DFT results

Compound & Theory & Result \\
\hline
hexagonal CuScO2(10-10)/rhombohedral CuRhO2(01-12) stack & r2SCAN+rVV10 with HSE06 band edges & VBO (CuScO2 relative to CuRhO2) 0.382 eV; CBO (CuScO2 relative to CuRhO2) 1.74 eV \\
Pmn21 Cu3PSe4(010) on Fm-3m CaF2(111) & r2SCAN+rVV10 with HSE06 band edges & VBO (Cu3PSe4 relative to CaF2) 4.81 eV; CBO (Cu3PSe4 relative to CaF2) -3.61 eV \\
hexagonal WS2(0001)/tetragonal Cu2HgSiTe4(103) stack & r2SCAN+rVV10 with HSE06 band edges & VBO (WS2 relative to Cu2HgSiTe4) -0.659 eV; CBO (WS2 relative to Cu2HgSiTe4) 0.151 eV \\
hexagonal BeO(10-10)/tetragonal GeO2(101) stack & r2SCAN+rVV10 with HSE06 band edges & VBO (BeO relative to GeO2) -0.370 eV; CBO (BeO relative to GeO2) 5.48 eV \\
F-43m TiNiSn(110) on Fm-3m NaBr(110), fit 2 & r2SCAN+rVV10 with HSE06 band edges & VBO (TiNiSn relative to NaBr) 3.95 eV; CBO (TiNiSn relative to NaBr) -0.795 eV \\
P63/mmc MoS2(0001) on F-43m AlAs(110) & r2SCAN+rVV10 with HSE06 band edges & VBO (MoS2 relative to AlAs) 0.0521 eV; CBO (MoS2 relative to AlAs) -0.482 eV \\
tetragonal CdZnTe2(100) [zincblende (110)]/trigonal PbSb2O6(10-11) stack & r2SCAN+rVV10 with HSE06 band edges & VBO (CdZnTe2 relative to PbSb2O6) 1.87 eV; CBO (CdZnTe2 relative to PbSb2O6) 0.185 eV \\
P63/m Si3N4(0001) on F-43m BeSe(111)A & r2SCAN+rVV10 with HSE06 band edges & VBO (Si3N4 relative to BeSe) 0.164 eV; CBO (Si3N4 relative to BeSe) 2.62 eV \\